Co substituting for Si at the coincidence interface of B20 CoSi(001) with N-terminated TiN(111), one antisite atom per 1.15 nm², matched at 6:15 surface cells, rotated by 0°, TiN strained by 1.5% and -2.4% | r2SCAN meta-GGA (remark: not checked against measurements; an idealized interface, with no sites tried inside the TiN; the host has moments that may be an artifact; the interface was relaxed in a higher electronic state) | ΔE_seg for the lowest-energy segregation site, bulk CoSi substitutional reference (negative = attractive) -1.31 eV
Co substituting for Si at the coincidence interface of B20 CoSi(001) with Ta-terminated WC-type TaN(0001), substituting on the most open Si site, one antisite atom per 1.54 nm², matched at 8:21 surface cells, rotated by 0°, TaN strained by -0.5% and -1.5% | r2SCAN meta-GGA (remark: not checked against measurements; an idealized interface, with no sites tried inside the TaN; the host has moments that may be an artifact; the interface was relaxed in a higher electronic state) | E_seg vs. substitutional solute in bulk CoSi (E_seg < 0: segregation favored) -1.09 eV
P_Co at the coincidence interface of B20 CoSi(001) with O-terminated α-quartz SiO2(0001), one solute atom per 1.54 nm², matched at 8:7 surface cells, rotated by 0°, SiO2 strained by 2.9% and 1.8% | RPBE (remark: not checked against measurements; an idealized interface, with no sites tried inside the SiO2; the partner has distorted; the host has moments that may be an artifact; the interface was relaxed in a higher electronic state; the solute relaxes over 1 Å off that site) | ΔE_seg for the lowest-energy segregation site, bulk CoSi substitutional reference (negative = attractive) -4.54 eV
S substituting for Si at the coincidence interface of B20 CoSi(001) with Ru(0001), substituting for Si 0.8 Å from the interface plane, one solute atom per 0.96 nm², matched at 5:15 surface cells, rotated by 11.6°, Ru strained by 2.5% and -1.4% | r2SCAN meta-GGA (remark: not checked against measurements; an idealized interface, with no sites tried inside the Ru; the host has moments that may be an artifact; the interface was relaxed in a higher electronic state; the solute relaxes over 1 Å off that site) | E_seg vs. substitutional solute in bulk CoSi (E_seg < 0: segregation favored) -0.86 eV
Si substituting for Co at the coincidence interface of B20 CoSi(001) with Ti(0001), substituting on the most open Co site, one antisite atom per 1.15 nm², matched at 6:15 surface cells, rotated by 0°, Ti strained by 3.4% and -0.5% | r2SCAN meta-GGA (remark: not checked against measurements; an idealized interface, with no sites tried inside the Ti; the partner has distorted; a lower, rearranged form isn't counted; may not be fully relaxed; the host has moments that may be an artifact; the interface was relaxed in a higher electronic state) | E_seg vs. substitutional solute in bulk CoSi (E_seg < 0: segregation favored) -1.85 eV